First-principles data

Task: estimate the r2SCAN meta-GGA result for GaInAsSb (P3m1) (remark: without LO-TO splitting).
Answer: highest-frequency Γ mode without LO–TO splitting 254 cm-1

Task: estimate the r2SCAN meta-GGA result for InAlAsSb (#25) (-3.6% biaxial strain in the (100) plane, other dimensions held).
Answer: calculated energy band gap 0.9 eV

Q: What does PET-OMAD-S (machine-learned potential) give for YHfZn4 (#123)?
A: The lowest ω_opt(Γ) (< 0 if imaginary) is 73.35 cm-1.

Task: estimate the vdW-DF-C09 result for Li2TlAlSe4 (#82).
Answer: Debye temperature ΘD from the average sound velocity 189.3 K